{"formula": "rhombohedral Zr2Ta3Ir", "sg": "R-3m, No. 166", "xc": "MACE-MPA-0 (machine-learned potential)", "elastic stiffness constant C44 [GPa]": 60.24, "Hill-averaged Poisson ratio": 0.327, "longitudinal wave velocity of the polycrystalline aggregate [km/s]": 4.268, "transverse acoustic velocity vT in polycrystalline form [km/s]": 2.162, "elastic Debye temperature θD [K]": 269.3}
{"formula": "orthorhombic Ta2Nb2AsN3", "sg": "Pmm2, No. 25", "case": "ε_biax = -0.8% in the (001) plane", "xc": "DFT-PBEsol", "density of states within about 0.2 eV of the Fermi energy [states/eV per atom]": 0.150, "strain energy [meV per atom]": 2.926, "⟨σ∥⟩ (tension positive) [GPa]": -4.748}
{"formula": "monoclinic Mg4Pb2Se5S", "sg": "C2/m, No. 12", "xc": "PBE0+SOC", "calculated bandgap energy [eV]": 1.86}
{"formula": "cubic Ta2WTi", "sg": "Fm-3m, No. 225", "xc": "RPA@r2SCAN", "enthalpy of formation [eV per atom]": 0.01}